Simulation summary

Calculations on the reaction Sn-O + H2 → Sn-H + H-O of one molecule with one Sn-O bond in amorphous ZnSnO3 (at one 2 Å bond picked as typical, with the attacked Sn bonded to 5 O, and the leaving O to 2 Sn and 1 Zn at angles of 126° and 132° to the bond) with r²SCAN+rVV10 (remark: a learned potential made the glass) yield a zero-point correction to the energy of the molecule beside the bond before it reacts (relative to the free gas and the empty glass) of 0.15 eV.

Calculations on the reaction Si-C + H2S → Si-SH + H-C of one molecule with one Si-C bond in SiCO glass without hydrogen (carbon content 9 at.%, represented by Si42C10O64) (Si–C 1.93 Å, one bond taken as typical, target Si linked to 2 O and 2 C, outgoing C linked to 4 Si at 108°/111°/127° to the bond) with r²SCAN+rVV10 (remark: the glass is a bond-switching model) yield a zero-point correction to the energy of the molecule beside the bond before it reacts (relative to the free gas and the empty glass) of 0.05 eV and a zero-point correction to the reaction energy (from the free gas and the empty glass) of 0.20 eV.

With r²SCAN+rVV10, we obtain for the reaction Si-C + H2 → Si-H + H-C of one molecule with one Si-C bond in hydrogenated amorphous silicon carbonitride (SiCN:H) with 21% H (modelled as Si46N32C26H28) (at one 1.96 Å bond picked as typical, with the attacked Si bonded to 3 N and 1 C, and the leaving C to 4 Si at angles of 111°, 122° and 127° to the bond) (remark: the glass is a bond-switching model; this glass's gap and easiest reactions may be those of defects) a zero-point correction to the energy of the molecule beside the bond before it reacts (relative to the free gas and the empty glass) of 0.11 eV and a zero-point correction to the reaction energy (from the free gas and the empty glass) of 0.32 eV.